Within PBEsol, Br2 Cs2 I4 Ta1 (C2/m, monoclinic) is found to have a DOS within ~0.2 eV of EF of 0.944 states/eV per atom.
Fe1 Ga12 Mn1 (Amm2, orthorhombic) was studied in HSE06, where its DOS within ~0.4 eV of EF equals 0.233 states/eV per atom.
The Mo_Fe defect in C3 Fe1 Sc3 (Cmcm, orthorhombic) (site fraction 1/4) was studied in r2SCAN, where its lattice parameter a equals 8.225 angstrom, its lattice constant b equals 9.672 angstrom, its lattice parameter c equals 4.707 angstrom, its average distance from the impurity site to the 3 nearest atoms equals 1.938 angstrom and its per-atom volume change ΔV/V0 equals 2.825 %.
The Li_Mg defect (next to 2 Ag, 9 Mg and 3 Rh) in Ag1 Mg3 Rh1 (C2/c, monoclinic) (site fraction 1/18) was studied in PET-OMat-S (machine-learned potential), where its substitutional energy equals 0.2 eV.